First-principles data

rock salt Zn0.67Mg0.33O with Se on 4.17% of the anion sites, 0 GPa, Zn32Mg16O46Se2 quasirandom supercell, single configuration by r²SCAN+rVV10 -> effective coordination number of selenium 6.0, mean bond length at Se sites 2.373 angstrom